Calculated properties

We ran PBEsol on Zn substituting for Hg (site 2 of 3) in Ag4Hg3Sn2Se9 (P1) (1 in 6) and found that its lattice constant a is 7.348 Å, its lattice constant b is 7.364 Å, its lattice constant c is 10.40 Å, its mean distance from the doped site to its 4 nearest neighbours is 2.491 Å and its change in volume per atom is -1.440 %.

We ran LDA on Ir2Cu2SO5 (Cm) (remark: doubtful: it includes the strain energy of another functional's geometry) and found that its energy of formation is -0.79 eV/atom.

We ran r2SCAN on P(C) in Hf4ZrC4 (I4/m) (site fraction 1/16) and found that its substitution energy is 0.51 eV.

We ran HSE06 on MgLaSc2Pd4 (R-3m) and found that its density of states within about 0.4 eV of the Fermi level is 0.542 states/eV per atom.

We ran r²SCAN+rVV10+SOC on the (100) surface of BaCrO4 (Pnma) (4.5 Å film) (remark: doubtful: it includes the strain energy of another functional's geometry) and found that its surface energy is 0.55 J/m2.

When the (11-20) face of TlCrOsO6 (P312) (film thickness 5.1 Å) is calculated with r2SCAN, the ionization energy is 6.47 eV.

We ran r²SCAN+SOC on Ag(Cu) in HfCu2 (P6/mmm) (site fraction 1/24) and found that its density of states within about 0.4 eV of the Fermi level is 0.521 states/eV per atom.

We ran r2SCAN on MoNi4Pd2Zn (P-4m2) and found that its density is 10.13 g/cm³, its mean distance to the nearest neighbour is 2.578 Å, its mean distance from Pd to its 12 nearest neighbours is 2.604 Å and its mean distance from Ni to its 12 nearest neighbours is 2.604 Å.

We ran OFR2 on LaRu2Al2B (P4/mmm) and found that its density of states within about 0.4 eV of the Fermi level is 0.397 states/eV per atom.

We ran HISS on Hf(Zr) in Zr2PdAl (P4/mmm) (site fraction 1/16) and found that its density of states within about 0.4 eV of the Fermi level is 0.614 states/eV per atom.

When Sb(Si) in orthorhombic ZnSiN2 (site fraction 1/8) is calculated with LDA (remark: doubtful: it includes the strain energy of another functional's geometry), the substitution energy is 6.44 eV.

When Al(Pt)^0 (9-fold site) in BaPt4Al6 (P-6m2) (supercell size: 33 atoms, reference: pure elements) is calculated with PBEsol, the defect formation energy is 2.90 eV.